## Mg2Au8In in No. 71
r2SCAN meta-GGA results
Au 5d contribution to N(EF) in states per eV per Au atom: 0.059
In 5s contribution to N(EF) in states per eV per In atom: 0.091
In 5p contribution to N(EF) in states per eV per In atom: 0.44